## gaseous MoCl5(OSiMe3)⁻, doublet, anion of: pentachloro(trimethylsiloxo)molybdenum
ωB97X-D3(BJ) results
shortest centre–ligand Mo–Cl bond distance: 2.321 Å
longest Mo–Cl distance from the central atom to a ligand: 2.400 Å
molybdenum–oxygen distance: 1.795 Å
min ∠Cl-Mo-Cl: 86 degrees
largest angle subtended at Mo by two Cl atoms: 179 degrees
smallest Cl–Mo–O bond angle: 87 degrees